Computed values

## amorphous ZrO2 on amorphous Al2O3, O atom (bonded to 2 Al at 1.80 to 2.07 Å and 1 Zr at 2.07 Å; 3.0 Å from the defect's centre; 0.9 Å into the amorphous Al2O3 from the interface) at interstitial H (charge -1; 3.1 Å into the amorphous Al2O3 from the interface) in a stack
PBEsol ΔSCF on HSE06 geometries results
remark: atoms' shifts narrowly missed their lab check; one small model of the interface; includes a wider rearrangement of the stack
O 1s core-level shift relative to the same atom in the defect-free structure: -0.15 eV
O 1s initial-state shift referenced to the same atom without the defect: -0.12 eV
screening part of the defect-induced O 1s core-level shift (same atom, with vs. without the defect): -0.03 eV

## a-In-Ga-O (cation ratio In:Ga = 1:2), O atom (neighbours Ga at 1.88 Å (which has 4 O), Ga at 1.90 Å (4 O), Ga at 1.91 Å (4 O); 2.08 Å from the defect) at an O vacancy (charge +2; the missing O was bonded to 3 Ga; nearest metals Ga at 2.0 Å, Ga at 2.1 Å, Ga at 2.2 Å, In at 3.2 Å and Ga at 3.7 Å)
HSE06 ΔSCF on r2SCAN geometries results
remark: not checked against measurements; a learned potential made the glass; includes a lasting rearrangement of the glass; without the cell's charged background, about 0.2 eV higher per unit of positive charge
E$_B$(O 1s) − ⟨E$_B$(O 1s, defect-free film)⟩: 1.17 eV

## bare monoclinic HfO2(001), O atom (bonded to C, and to Hf of the surface) of intact adsorbed CoCp(CO)2, coverage 0.95 per nm²
r2SCAN ΔSCF on r2SCAN+rVV10 geometries results
remark: not checked against measurements; the surface is metastable, as it has a lower form; a bond of the surface opens; less sure, as electrons probably drifted into a level that the hole pulls down
core-level O 1s binding-energy shift (relative to O bonded to C in gaseous CoCp(CO)2): -1.91 eV
final-state (screening) part of the O 1s shift (relative to O bonded to C in gaseous CoCp(CO)2): -1.36 eV

## α-cristobalite SiO2(101) with 4.9 single silanols per nm², O atom (in C10H24N3O3W; bonded to H and O; accepting 2 H bonds from O, donating an H bond to O) of the adsorbed product of the step O-W(NtBu)2(NMe2)* + O3 → O-W(NtBu)2(NMeCH2-OOOH)* (earlier: W(NtBu)2(NMe2)2 binds at O-H and loses NMe2 as HNMe2), coverage 0.61 per nm²
PBEsol ΔSCF on r2SCAN+rVV10 geometries results
remark: not checked against measurements; the product may have lower forms; less sure, as electrons probably drifted into a level that the hole pulls down
O 1s core-level shift (CLS) from O bonded to O in the free O$_3$ molecule: -2.54 eV

## a-In-Zn-O (cation ratio In:Zn = 2:1), O atom (of a hydroxyl; neighbours In at 2.19 Å (which has 6 O), In at 2.23 Å (5 O), In at 2.23 Å (5 O); H at 0.986 Å; 0.99 Å from the defect) at interstitial H (charge +1; as a hydroxyl; nearest metals Zn at 2.3 Å, In at 2.6 Å, In at 2.7 Å, In at 2.7 Å and In at 2.8 Å)
HSE06 ΔSCF on r2SCAN geometries results
remark: a learned potential made the glass; the structure isn't a minimum in HSE06; without the cell's charged background, about 0.2 eV higher per unit of positive charge
E$_B$(O 1s) − ⟨E$_B$(O 1s, defect-free film)⟩: 1.43 eV

## SiO$_2$/Si(111), O atom (bonded to 2 Si at 1.62 to 1.64 Å with an angle of 140°; 2.6 Å from the defect's centre; 5.1 Å into the amorphous SiO2 from the other interface) at an O vacancy (charge 0; 5.6 Å into the amorphous SiO2 from the interface) in a stack
HSE06 ΔSCF results
remark: atoms' shifts narrowly missed their lab check; one small model of the interface
O 1s core-level shift relative to the same atom in the defect-free structure: -0.33 eV